Simulation summary

When an O atom (bonded to 1 In, 1 Ga and 2 Zn; 3.08 Å from the defect) at an O vacancy holding two H (charge +2; as one H on metal and a hydroxyl; the missing O was bonded to 1 Ga and 2 Zn; nearest metals Ga at 1.8 Å, Zn at 2.5 Å, Zn at 2.8 Å, In at 3.1 Å and Ga at 3.7 Å) in amorphous InGaZnO$_{4}$ with a low mass density of 4.75 g cm⁻³ is calculated with DFT (r2SCAN) (remark: not checked against measurements; a learned potential made the glass; without the cell's charged background, about 0.2 eV higher per unit of positive charge; with the core hole its sign may differ), the O 1s XPS binding energy shift (initial-state approximation) referenced to the mean of all O sites in the defect-free film is 1.17 eV and the ΔE$_{B}$(O 1s, initial state) with respect to the same site in the defect-free cell is 0.42 eV.